First-principles data

NbSi₆TiW (P2); PET-OMAD-S (machine-learned potential); V/N 13.8 Å^3/atom
ordered Si₀.₃₇₅Ge₀.₆₂₅ (Cm), +1.5% biaxial strain in the (001) plane, other dimensions held; DFT-PBEsol; strain energy per atom 5.587 meV atom⁻¹; half-trace of the in-plane stress tensor (compression negative) 2.673 GPa
HfNbO₆Pb₂ (P4/mmm), +1.5% biaxial strain in the (100) plane; DFT-PBE (remark: doubtful); electronic density of states near the Fermi level (within about 0.2 eV) 0.365 states/eV per atom
ordered Hg₀.₇₅Zn₀.₂₅ (Fm3̄m); DFT-PBEsol; V/N 21.6 Å^3/atom
zirconium(IV) carbide (P6₃mc), started as P63mc (form 1); RPBE (remark: doubtful: it includes the strain energy of another functional's geometry); enthalpy of formation -0.39 eV atom⁻¹ [expt.: ZrC (NaCl type, Fm-3m): formation enthalpy = -44 kcal/mol (298 K)]
SbAlPAs (Pmm2); DFT-HSE06; computed energy band gap 0.00 eV
AlB₂N₃ (P6̄m2); r2SCAN+D3(BJ); calculated density 2.293 g/cc; ⟨dNN⟩ 1.586 Å; length of lattice vector a 2.706 Å; c lattice constant 20.69 Å; mean Al-site bond distance (CN = 3) 1.634 Å
BaCuF₆Mn (P3̄1c); DFT-r2SCAN; magnetic moment 0.44 μ_B/atom
wurtzite-derived zinc silicon nitride, -3% uniaxial strain along [001], other dimensions held; PBE+D3; hole effective mass mh* harmonically averaged over directions 1.062 m_e; strain energy per atom 12.19 meV atom⁻¹; uniaxial tensile stress (negative in compression) -12.87 GPa
CSiTaV (R3m); DFT-PBE; V/N 13.0 Å^3/atom
Hf₂NbS₈Zr (P4̄m2); DFT-PBEsol (remark: doubtful); electronic density of states near the Fermi level (within about 0.4 eV) 0.316 states/eV per atom
Ba₂H₃NO₆ (P6̄2m), +2.4% biaxial strain in the (0001) plane; DFT-PBEsol; strain energy per atom 3.794 meV atom⁻¹; half-trace of the in-plane stress tensor (compression negative) 2.238 GPa
Mo₂S₅Se₃W₂, nanosheet, +3.6% uniaxial strain in its plane, at right angles to a shortest lattice vector, other dimensions held; DFT-r2SCAN (remark: doubtful); conduction band minimum below the vacuum level 4.09 eV
AlB₂InN₄ (P3m1); SevenNet-0 (machine-learned potential); V/N 9.4 Å^3/atom
AlIn₂O₆Sc (P4/mmm); DFT-PBE; electronic density of states near the Fermi level (within about 0.2 eV) 0.388 states/eV per atom
NbSnS2Se2 (P2/m), -1.6% biaxial strain in the (100) plane; PBE+D3(BJ); electronic density of states near the Fermi level (within about 0.2 eV) 0.447 states/eV per atom; half-trace of the in-plane stress tensor (compression negative) -2.223 GPa